An O atom (of a hydroxyl; neighbours In at 2.20 Å (which has 6 O), In at 2.21 Å (5 O); H at 1.002 Å; 1.0 Å from the defect) at interstitial H (charge +1; as a hydroxyl; nearest metals In at 2.4 Å, In at 2.6 Å, Ga at 3.0 Å, In at 3.1 Å and In at 3.3 Å) in amorphous multicomponent oxide with In, Ga and Zn cations in a mole ratio of 3:2:1 (1 eV broadening, energy scale calibrated to ZnO's measured peak) was studied in LAK with a full core hole on r2SCAN geometries (remark: not checked against measurements; a learned potential made the glass), where its O K-edge XAS peak cross-section (1st of 3 peaks) equals 0.89 Mb, its maximum cross-section σ_max of O K-edge absorption peak 2 of 3 equals 0.84 Mb and its σ_abs at the 3rd of 3 O K-edge peaks equals 1.23 Mb.
Within HSE06 on r2SCAN geometries, a Ga atom (bonded to 4 O; 3.52 Å from the defect) at interstitial H (charge -1; as a hydroxyl; nearest metals Zn at 2.3 Å, Zn at 2.5 Å, Zn at 2.8 Å, Zn at 3.0 Å and Zn at 3.4 Å) in amorphous Ga-Zn-O with Ga:Zn = 1:5 (remark: such values missed their lab check; a learned potential made the glass; metals trap two of the electrons, and in HSE06 such forms are almost never as stable as charge +1; includes a lasting rearrangement of the glass) is found to have a C_Q(⁷¹Ga) of 14.9 MHz.
Within HSE06, the (Ge_Al + Zr_Al) complex in wurtzite AlN (space group P63mc) (charge +1, spin 1/2, about Cs symmetry, nucleus: Zr with 5 N at 2.04 to 2.71 Å, part of the defect and with the most spin) (remark: this charge is never the stable one) is found to have a spin-up minus spin-down electron count in the atom's Voronoi cell of 0.605 electrons, an atomic s spin population ρs (PAW sphere) of 0.042 electrons, an integrated p spin density inside the atomic PAW sphere of -0.001 electrons, a d contribution to the site's PAW-sphere spin magnetisation of 0.412 electrons and a f-orbital spin population in the atom's PAW sphere of 0.001 electrons.
Within LAK + Landauer transport, magnesium impurity at the Σ5 (210)[001] symmetric tilt boundary in fcc aluminum (substituting for Al, 1.12 solute atoms per nm²) (remark: the same calculation in r2SCAN missed its lab check on pure metals' clean boundaries; may not be converged) is found to have a solute contribution to the specific grain boundary resistance of 0.046 fΩ m², a resistance-area product of 0.495 fΩ m², an average electron reflection coefficient of 40.7 % and an areal Landauer conductance of 0.8210 ×10¹⁵ S/m².
an interstitial H defect in the near-interface region of a HfO2/SiO2/Si0.75Ge0.25(001) stack with the Si0.75Ge0.25 strained to match Si (1.4 Å into the amorphous SiO2 from interface 4, the lower (001) face of Si0.75Ge0.25 against SiO2, bonded to 1 Si at charge +1, bonded to 1 Si at charge -1) was studied in HSE06 (remark: one site in one model; its rebonding leaves an atom further out short of a bond; this method missed its lab check), where its Franck–Condon (vertical) charge transition level, 0 → -1, above the Si0.75Ge0.25 valence band edge equals 1.02 eV, its E_relax after vertical transition (0 → -1) equals 0.31 eV and its configuration-coordinate difference ΔQ between the 0 and -1 charge states equals 4.1 amu^½ Å.
Within RPBE at r2SCAN's lattice, N on O's site next to N on O's site in theta-Al2O3 (space group C2/m) (charge +2, at a 3-fold site of O, Ci symmetry, local vibrational mode: the only one, mainly a stretch of N-N) (remark: its lab check passed, but had no case like this) is found to have a wave number within the harmonic approximation of 1464 cm⁻¹.
Within r2SCAN+rVV10, the reaction GaCl3(N2H4)2* + 3 H* (on O) → Ga vacancy holding 3 H + GaCl3(N2H4)2(g) at a top Ga atom (originally bonded to 3 O) on clean β-Ga2O3(010) surface (1.37 nm² cell) (remark: not checked against measurements; a state may be metastable; the surface is metastable, as it has a lower form) is found to have an energy to desorb the etch product of 4.25 eV.
the oxygen interstitial (O_i) in the vicinity of the SiO2–4H-SiC(11-20) interface (0.6 Å into the amorphous SiO2 from interface 1, bonded to 2 Si at charge +2, bonded to 2 Si at charge -2) was studied in HSE06 (remark: one site in one model; a metastable level; its rebonding leaves an atom further out short of a bond; the defect moves or rebonds away from this site; its depth differs with its charge; this method missed its lab check; includes rebonding), where its configuration-coordinate difference ΔQ between the 0 and -1 charge states equals 23.0 amu^½ Å.
Within PBEsol at r2SCAN's lattice, the (N_As + Se_As) complex in zinc-blende AsGa (charge +1, Cs symmetry, local vibrational mode: the 2nd highest of 3) is found to have a harmonic vibrational frequency (64-site supercell, single k-point) of 446 cm⁻¹.
Within HSE06, the V_O defect in O4SiZr (space group I41/amd) (charge +1, spin 1/2, about Cs symmetry, nucleus: Si with 3 O at 1.61 Å, with the most spin) (remark: this charge is never the stable one) is found to have a spin-up minus spin-down electron count in the atom's Voronoi cell of 0.525 electrons, an atomic s spin population ρs (PAW sphere) of 0.055 electrons, an integrated p spin density inside the atomic PAW sphere of 0.111 electrons and a d contribution to the site's PAW-sphere spin magnetisation of 0.025 electrons.
Within HISS, an O vacancy with added F near the interface of amorphous Al2O3 on β-Ga2O3(-201) (1.4 Å into the amorphous Al2O3 from interface 1) (remark: one site in one model; shallow levels aren't counted) is found to have a stable charge across the gap of β-Ga2O3 of 1 e.
the reaction Al(N(CH3)2)3* → Al(N(CH3)2)2* + N(CH3)2* on Al-terminated RuAl(100) precovered with 1.9 (EtCp) per nm² (1.61 nm² cell) was studied in harmonic transition-state theory on rev-vdW-DF2 (remark: this method missed its lab check on clean surfaces' barriers; the layer rearranges into a higher form than its reference, and a lower one may exist; the layer has a lower arrangement that the search missed; the search may have missed a lower arrangement of the layer; may be too fast, as any rise to the separated fragments isn't counted), where its log10 k_fwd (s⁻¹) at 200 °C equals 4.4, its log10 k_fwd (s⁻¹) at 300 °C equals 6.0 and its log10 k_fwd (s⁻¹) at 400 °C equals 7.1.
the aqueous oxidation of the Si-H bond of Si(OSiH3)3-H (a cluster model of silicon's native oxide) by H2SO5 (3 further explicit waters, etchant at 1 mol/L, its parts already together, multistep oxidation) was studied in LC-ωPBE-D3(BJ)/SMD//B3LYP-D4 (remark: this method missed its lab check), where its relative Gibbs energy of the pre-reactive complex (25 °C, separated reactants as zero) equals 31.0 kJ/mol, its G_rel of the intermediate (adduct, 25 °C, separated reactants as reference) equals 79.4 kJ/mol, its ΔG of TS2 relative to the separated reactants (H–O formation, Si–H and O–O cleavage, 2 H transfers, 25 °C) equals 135.7 kJ/mol and its Gibbs free energy of the product complex relative to the separated reactants at 25 °C equals -442.9 kJ/mol.
Within PBEsol on r2SCAN geometries, an K atom inserted into amorphous HfO2 (charge +1, mean over cells) (remark: not checked against measurements; a learned potential made the glass; a lower path may be missing; may be too low, as a lower state was found) is found to have a migration energy barrier to a distance of 10 Å, referenced to the lowest site of 4.12 eV.
a vacancy on the Ga site near the interface of SiO2 and GaN (1-100) (6.2 Å into the GaN from interface 2, at a site bonded to 4 N, Fermi level at the VBM of GaN, against α-Ga) was studied in r²SCAN (remark: one site in one model; a broken-symmetry spin state; not checked against measurements), where its E_f (q = +1) equals 7.37 eV.
Zn2SnO4 (P4122) with 12.5% of the Zn sites occupied by Ce (3.1×10²¹ cm⁻³) (periodic array of neutral dopants, site beside 4 O, at the undoped r2SCAN lattice, no spin-orbit coupling) was studied in LAK on r2SCAN geometries (remark: the same calculation in HSE06 missed its lab check), where its calculated ΔEg (undoped host, same electron density, jellium background) equals -0.020 eV, its blue shift of the absorption edge of the undoped host at the same electron concentration in jellium equals 1.897 eV, its conductivity effective mass of the undoped host with an equal electron concentration in jellium equals 0.571 mₑ and its unscreened plasma frequency of the undoped host with the same number of electrons in a jellium background equals 2.73 eV.
Within LDA, (In, Mo) co-doped anatase TiO2 (2 In_Ti + 1 Mo_Ti in 16 f.u.) (lowest arrangement found, stress-free, space group P-4m2, the ideal anatase cell's axes a ≤ b) (remark: the same calculation in r2SCAN+rVV10 missed its lab check; functionals disagree on whether it's polar) is found to have a soft-mode frequency (E ∥ a) of 21 cm⁻¹, a soft-mode frequency along the b axis of 21 cm⁻¹, a soft TO mode frequency for E ∥ c of 322 cm⁻¹, a fractional soft-mode contribution to ε_ion along a of 0.85, a soft-mode share of the b-axis lattice permittivity of 0.85 and a soft-mode fraction of the ionic dielectric constant along c of 0.29.
monoclinic (P21/c) Hf0.5Zr0.5O2 with Y on 3.12% of cation sites and H on 1.56% of anion sites (stress-free, one quasi-random Zr16Hf15YO63H cell) was studied in HSE06 on r2SCAN+rVV10 geometries (remark: not checked against measurements), where its ΔE vs. Pca2_1 equals -62.7 meV per formula unit.
The (C_i + V_Al) complex in Al5W (space group P6322) (vacancy on the 2b Al site) was studied in PBEsol (remark: not checked against measurements), where its relative formation energy of C (most stable site = 0) under extreme Al-rich conditions, at which a native defect forms at no energy cost equals 1.49 eV, its relative formation energy of C (most stable site = 0) under extreme W-rich conditions, at which a native defect forms at no energy cost equals 1.00 eV and its ΔEf relative to the most stable C site (midpoint chemical potentials) equals 1.24 eV.
An O atom (bonded to 1 In and 3 Zn; 3.68 Å from the defect) at interstitial H (charge +1; as a hydroxyl; nearest metals Zn at 2.2 Å, Zn at 2.3 Å, Zn at 2.5 Å, Zn at 2.7 Å and Zn at 2.7 Å) in amorphous In-Zn-O with In:Zn = 1:3 was studied in r²SCAN (remark: not checked against measurements; a learned potential made the glass; without the cell's charged background, about 0.2 eV higher per unit of positive charge; with the core hole its sign may differ), where its initial-state contribution to the O 1s binding energy shift from the average over O atoms in the defect-free film equals -0.16 eV and its change in the atom's initial-state O 1s binding energy on introducing the defect equals 0.08 eV.
Sb_4 on bare wz-ZnO(10-10) (lowest flat-lying form) was studied in r2SCAN+rVV10 (remark: the flat form isn't level), where its smallest Sb-Sb separation within the cluster equals 2.85 angstrom, its closest contact with a surface O atom equals 2.05 angstrom, its sum of the Bader charges of the cluster atoms equals 0.72 e, its ms of the cluster (Hirshfeld, net) equals 0.0 μ_B and its E_adh (vs. isolated cluster at its as-adsorbed geometry, positive if bound) equals 4.08 eV.
The Ag_Ta defect in NTa (space group P-62m) (the lowest of the inequivalent sites, rich limits set by the pure elements or spontaneous vacancies, ignoring other compounds) was studied in RPBE on r2SCAN geometries (remark: not checked against measurements; may not be converged with the cell's size), where its dissolution energy of Ag from bulk Ag (Ta-rich) equals 4.32 eV and its dissolution energy of Ag from bulk Ag (N-rich) equals 2.36 eV.
A free-standing (111) nanofilm (thickness 0.71 nm) of Ag (space group Fm-3m) (3 atomic layers, with 6.9 H atoms/nm² adsorbed in an ordered layer on the top face) was studied in RPBE on rescaled r2SCAN geometries, where its electronic density of states D(EF) per atom of the conducting material equals 0.247 states/(eV atom).
Within RPBE on rescaled r2SCAN geometries, the F_i defect in Zr (space group P63/mmc) (under 1 bar of F2, if no compound forms) (remark: not checked against measurements; beyond the dilute limit, so only a formal value) is found to have a log10 of the fluorine solubility (atoms per host atom) at 100 °C of 40.1, a log10 of the fluorine solubility (atoms per host atom) at 400 °C of 20.4 and a log10 of the fluorine solubility (atoms per host atom) at 800 °C of 11.3.
Within TASK on r2SCAN geometries, Si3Ge (P-4m2) with In on 0.521% of the Si sites (1.9×10²⁰ cm⁻³) (ordered alloy, periodic array of neutral dopants, site beside 2 Si and 2 Ge, at the undoped r2SCAN lattice, site symmetry mm2, no spin-orbit coupling) (remark: not checked against measurements; another form is close in energy, and other methods may prefer it; the mass is rough, as the band is strongly mixed) is found to have a v_doped/v_undoped (band velocity at the Fermi surface, supercell folding corrected) of 0.92.
Within r2SCAN+rVV10, the band of the twist of CH2 bonded to C and O (the higher in wavenumber of 2 such; one mode per cell) at the reacting site after the step O-HfCl3* + glycol → O-HfCl2(OCH2CH2OH)* + HCl (earlier: HfCl4 binds at O-H and loses Cl as HCl) on Q³ α-cristobalite SiO2(101) surface (4.9 SiOH nm⁻²) (1.6 nm² cell) (remark: not checked against measurements; the product may have lower forms) is found to have a per-cell infrared absorption intensity for light polarized normal to the surface of 3.8 km/mol.
Within r2SCAN-D4/SMD//B3LYP-D4, the aqueous cleavage of the Ge-O bond of Ge(OH)-OGeOH (a cluster model of GeO) by F⁻ (3 further explicit waters, etchant at 1 mol/L, associative path) (remark: this method missed its lab check; no saddle was found, so a constrained structure stands in for it; in ωB97M-V/SMD it lies below a neighboring minimum, so is no barrier from that side) is found to have a free energy of the Ge–O bond-forming transition state TS1 relative to the isolated reactants at 25 °C of 15.0 kJ/mol.
an N vacancy near the interface of Al2SiO5 on GaN(0001) (0.8 Å into the GaN from interface 2, the N face, (000-1), of GaN against Al2SiO5) was studied in HISS (remark: one site in one model; includes a wider rearrangement of the stack; the same calculation in HSE06 missed its lab check), where its thermodynamic charge transition level ε(+3/+1) referenced to the GaN valence band maximum equals 1.13 eV and its thermodynamic charge transition level ε(+1/-1) referenced to the GaN valence band maximum equals 4.00 eV.
Within r²SCAN, a Si dangling bond (backed by three Si, a model of the Pb1 centre) with added H near the interface of SiO2 on (001)-oriented Si (structure model 2) (1.1 Å into the Si from interface 2) (remark: one site in one model; shallow levels aren't counted; a lower structure may be missing) is found to have a charge state of lowest formation energy over the whole Si band gap of 0.00 e.
the gas-phase reaction Al(CH3CH(CH3)O)(CH3)2 + O → Al(CH3CH(CH2)O)(CH3)2 + OH, an abstraction was studied in CCSD(T)//ωB97X-D3(BJ), where its enthalpy of reaction at 298 K equals 5.0 kJ/mol.
Within r2SCAN+rVV10, a C atom (bonded to O, and to N of the surface) of intact adsorbed CO on (111)-oriented TiN with one NH on every N site of the next growth layer (coverage 1.08 per nm²) (remark: an idealized termination; a bond of the surface opens) is found to have a C–O bond length of 1.17 angstrom, a d(C–N_surf) of 1.21 angstrom and a height above the topmost non-hydrogen atom of the adsorbate-free surface of 1.3 angstrom.
Within ωB97X-D3(BJ), the pre-reactive complex for gas-phase ligand exchange between WH(O)F3 and BH3 to form WH2(O)F2 and BH2F (singlet) is found to have a r(B–F) for the bond made in the reaction of 2.93 angstrom and a Mayer bond order (MBO) of the B–F bond created during the reaction of 0.00.